At the r2SCAN meta-GGA level, the Zr-Rh-Ga compound ZrRhGa (space group #194) shows a mean atomic volume of 16 A^3/atom.